DFT results

## Fe5Pt2 [C2/m]
DFT (LDA) results
D(E) averaged from about 0.2 eV below to about 0.2 eV above EF: 0.893 states/eV per atom
spin polarisation of the electronic states near the Fermi level: -29.65 %
maximum site-projected spin moment: 2.720 Bohr magnetons

## Nb5Ir7 [Pmm2], at 12 GPa
DFT (PBEsol) results
atomic volume: 14.7 Å³/atom

## As3B2In2P [Fmm2]
hybrid DFT (HSE06) results
calculated minimum direct energy gap: 0.630 eV

## VNi6Si [P4/mmm]
MACE-MPA-0 (machine-learned potential) results
C44: 132.4 GPa
polycrystalline Poisson's ratio ν (Hill average): 0.288
speed of sound (longitudinal, polycrystalline): 6.639 km s⁻¹
S-wave velocity of the polycrystalline material: 3.624 km s⁻¹
ΘD (elastic): 541.1 K

## Ba4O12Ru3Ti [R-3m]
MACE-MPA-0 (machine-learned potential) results
lowest optical phonon frequency at Γ (imaginary shown as negative): 64.65 cm-1

## LiNbO3-type LiO3Ta, +1.12% shear, axes [0001] and [11-20]
PBEsol0 results
calculated band-gap energy: 5.97 eV
experiment: unstrained LiO3Ta (R3c): band gap = 4.7 eV

## Fe3O4 [Cmcm]
optPBE-vdW results
remark: not the ground state
net magnetic moment μ: 1.61 Bohr magnetons per atom
experiment: Fe3O4 (inverse spinel, Fd-3m): saturation moment per atom = 0.57 μB (0 K, rounded value)

## Co7Mn [Im-3m]
AM05 results
calculated band-gap energy: 0.00 eV